First-principles data

formula	symmetry	system	functional	remark	result
Cs2CaZn2S4	C2/m	-1% uniaxial strain along [010]	PBEsol	-	energy difference ΔE with respect to the unstrained lattice 0.497 meV atom⁻¹; σ (uniaxial, tension positive) -0.624 GPa
Sc2CoAl4Ge2	I4/mmm	-3.6% biaxial strain in the (100) plane, other dimensions held	r2SCAN	doubtful	energy difference ΔE with respect to the unstrained lattice 40.29 meV atom⁻¹
kesterite Cu2ZnGeTe4	-	+1.5% strain applied along the [001] axis	PET-OMAD-S (machine-learned potential)	-	energy difference ΔE with respect to the unstrained lattice 0.732 meV atom⁻¹; σ (uniaxial, tension positive) 0.592 GPa
Zn5HgSe3Te3	P3m1	+2.25% shear strain between [11-20] and [1-100]	PET-MAD-S 1.6 (machine-learned potential)	-	energy difference ΔE with respect to the unstrained lattice 0.971 meV atom⁻¹; shear stress component 0.511 GPa
orthorhombic WSi2	Pnma, no. 62	ε_biax = +1.6% in the (001) plane	PET-OMat-S (machine-learned potential)	-	energy difference ΔE with respect to the unstrained lattice 8.817 meV atom⁻¹; ⟨σ∥⟩ (tension positive) 5.946 GPa
α-Al4SiC4	-	+1% strain applied along the [0001] axis	r2SCAN	-	energy difference ΔE with respect to the unstrained lattice 1.339 meV atom⁻¹; σ (uniaxial, tension positive) 3.854 GPa
tetragonal CsCuCoS2	I-4m2, no. 119	+4.5% strain applied along the [001] axis	MACE-MPA-0 (machine-learned potential)	-	energy difference ΔE with respect to the unstrained lattice 5.816 meV atom⁻¹; σ (uniaxial, tension positive) 1.926 GPa
zinc-blende AlAs	F-43m, no. 216	-3% (001) biaxial strain, out-of-plane dimension fixed	AM05	-	energy difference ΔE with respect to the unstrained lattice 22.18 meV atom⁻¹; ⟨σ∥⟩ (tension positive) -5.429 GPa